Computed values

P solute at the Σ9 (114)[1-10] STGB in fcc Cu, sitting substitutionally on Cu positions, solute excess counted as 3.69 solute atoms per nm² by r2SCAN (remark: a lower structure may exist) => minimum P–Cu separation 2.36 Å, d_min(P-P) 2.53 Å, phosphorus solute charge by Bader partitioning -0.43 e, expansion normal to the boundary relative to the clean boundary 0.06 Å